Calculated properties

Compound & Space group & Method & Calculated electronic band gap E$_g$ with SOC included [eV] \\
\hline
Pt$_2$PdGa & No. 123 & DFT-r2SCAN & 0.00 \\
NiRhPt & No. 8 & DFT-r2SCAN & 0.00 \\
Pd$_8$Bi$_2$Te & No. 12 & DFT-HSE06 & 0.00 \\
Pd5AuSn4 & Immm & DFT-r2SCAN & 0.00 \\
VWNiIr & No. 47 & DFT-r2SCAN & 0.00 \\
Ba$_5$Ga$_3$Al$_2$Sn & No. 187 & DFT-r2SCAN & 0.00 \\
La2AuSn3 & Fmmm & DFT-r2SCAN & 0.00 \\
La3YBi5 & P63/mcm & r2SCAN+rVV10 & 0.00 \\
Th5Sc3 & P4/mmm & DFT-r2SCAN & 0.00 \\
ordered Na$_{1.5}$Li$_{0.5}$SbSe$_3$ & No. 12 & DFT-r2SCAN & 0.00 \\
Ba3BiTe2O9 & P-3m1 & DFT-r2SCAN & 0.00 \\
Cs2LiNiI6 & P-3m1 & r2SCAN+U+rVV10 & 0.00 \\
Sr2IrP & Amm2 & r2SCAN+rVV10 & 0.00 \\
La4GeSbTe2 & P2/m & r2SCAN+rVV10 & 0.00 \\
Ni$_4$PdPt & No. 216 & DFT-r2SCAN & 0.00 \\
Ni$_2$Pd$_2$Pt & No. 71 & DFT-r2SCAN & 0.00 \\
ordered Rb$_{0.5}$K$_{0.5}$HgAs & No. 164 & DFT-HSE06 & 0.14 \\
TaRh5Al4 & P4/mmm & DFT-r2SCAN & 0.00 \\
PuCI & No. 12 & r2SCAN+rVV10 & 0.11 \\
Cs$_4$Y$_3$NpSe$_8$ & No. 166 & r2SCAN+rVV10 & 0.57 \\
La$_6$Sb$_3$AsP$_2$ & No. 12 & r2SCAN+rVV10 & 0.00 \\
Au$_7$Bi$_2$ & No. 166 & DFT-r2SCAN & 0.00 \\
MgIn$_4$Bi$_3$ & No. 2 & DFT-HSE06 & 0.00 \\
Y2SnTe & I41/amd & DFT-HSE06 & 0.00 \\